DFT results

bond-order (force field) gives ordered Zn0.75Cd0.25Te (P-43m) an energy relative to the composition-weighted average of ZnTe and CdTe in their R3m forms of 3.573 meV/atom.
DFT-LDA predicts that ordered Zn0.5Cd0.5Te (Pm) (remark: doubtful: it includes the strain energy of another functional's geometry) has an energy relative to the composition-weighted average of ZnTe and CdTe in their R3m forms of 10.58 meV/atom.